Computed values

Compound, System, Theory, Remark, "Shortest interfacial O–Ir bond, adsorbate O to surface Ir [Å]", d(O–O) in the adsorbate [Å]
O₂(ads) on Ir(111) with an initial acetylacetonate coverage of 3.1 per nm², "1.61 nm² cell, acac: acetylacetonate", rev-vdW-DF2, the layer rearranges into a lower form than its reference; an adsorbed state may be short-lived; the layer has a lower arrangement that the search missed; the search may have missed a lower arrangement of the layer, 1.97, 1.44